DFT results

tetragonal Ag2HgGeTe4 (space group I-4) | r²SCAN+rVV10 | band-gap shift per unit pressure 46.8 meV/GPa | calculated dE_g/d ln V -2.17 eV | calculated volume deformation potential of the minimum direct band gap -2.17 eV | bulk modulus of elasticity 46.3 GPa